Calculated properties

cubic Si [Fd-3m, #227], V substituting for Si at the 90° Shockley partial, Burgers vector 1/6⟨112⟩, line along ⟨110⟩, glide plane (111), core structure: glide set, with the single-period reconstruction, one defect per 15.4 Å of line / HSE06 on r2SCAN geometries (remark: not checked against measurements) / equilibrium charge state q at the dislocation core for EF = E_VBM + Eg/2: 0.00 e / thermodynamically stable defect charge state in bulk, midgap Fermi level: -1 e / ε(0/-1) − E_VBM,bulk at the core: 0.59 eV / 0/-1 charge-state transition energy in the bulk crystal, away from the dislocation, referenced to the bulk valence band edge: 0.23 eV
GaAs [F-43m], Ge on As's site at the As core of the Lomer edge dislocation, Burgers vector 1/2⟨110⟩, line along ⟨110⟩, glide plane (001), core structure: 5/7 ring, one defect per 16.0 Å of line / HSE06 on r2SCAN geometries (remark: not checked against measurements; the crystal between the cell's cores is strongly sheared) / thermodynamically stable defect charge state at the core, EF at 47% of the band gap above the VBM: -1 e / thermodynamically stable defect charge state in bulk, EF at 47% of the band gap above the VBM: -1 e
SiC [F-43m], C vacancy at the C core of the 30° Shockley partial, Burgers vector 1/6⟨112⟩, line along ⟨110⟩, glide plane (111), core structure: glide set, with its core atoms paired along the line, one defect per 12.3 Å of line / HSE06 on r2SCAN geometries (remark: not checked against measurements) / equilibrium charge state q at the dislocation core for EF = E_VBM + Eg/2: 1 e / thermodynamically stable defect charge state in bulk, midgap Fermi level: 2 e / ε(+1/0) − E_VBM,bulk at the core: 1.28 eV / +2/+1 charge-state transition energy in the bulk crystal, away from the dislocation, referenced to the bulk valence band edge: 1.75 eV / +1/0 charge-state transition energy in the bulk crystal, away from the dislocation, referenced to the bulk valence band edge: 1.82 eV